Task: estimate the rev-vdW-DF2 result for an ordered monolayer of the carboxylic acid C9H18O2 (R-COOH → RCOO* + ½ H2, R = octyl) on clean platinum (111) surface (molecular coverage 3.75 nm⁻², 1 per periodic cell) (remark: this kind of calculation missed its lab check; such tilts were far too large).
Answer: tilt of the tails from the surface normal 50 degrees